| Crystal | Space group | Case | Functional | Calculated direct band gap [eV] | expt. |
|---|---|---|---|---|---|
| AsP | - | two-dimensional (2D) nanosheet, biaxial strain ε∥ = -0.75% | HSE06@PBE | 1.247 | - |
| orthorhombic B₂NP | #35 | at 3 gigapascals | PBEsol0 | 2.309 | - |
| hexagonal K₃Cl₂I | #187 | at 8 gigapascals | HSEsol | 4.386 | - |
| rhombohedral WZrAg₂O₆ | #148 | - | DFT (r2SCAN) | 1.775 | - |
| zinc blende SiGe | #216 | -1.2% biaxial strain parallel to (110) | GW (G0W0@PBE) | 2.251 | - |
| GaAl3P2As2 | Pm | +2.4% uniaxial strain along [001] | PBEsol+SOC | 1.054 | - |
| wurtzite MgSe | - | +5.4% shear, axes [0001] and [112̄0] | HSEsol | 3.424 | unstrained MgSe (zincblende, F-43m): band gap 4.0 eV |
| monoclinic Br₂Cl₃F₃ | #8 | uniaxially strained by -3.6% along [010] | DFT-PBEsol | 1.433 | - |
| rhombohedral LuLiRb₂Cl₆ | #166 | fixed Cs₂LiLuCl₆ cell | hybrid DFT (HSE06) | 6.519 | - |
| ZrSi5N8 | F-43m | - | HSE06@PBE | 4.787 | - |
| SrTiO3 | P4mm | - | hybrid DFT (HSE06) | 3.799 | SrTiO3 (Pm-3m): smallest direct gap 3.74 eV (photoelectrolysis quantum efficiency) |
| monoclinic ZrHfO₄ | #11 | - | GLLB-SC | 7.423 | - |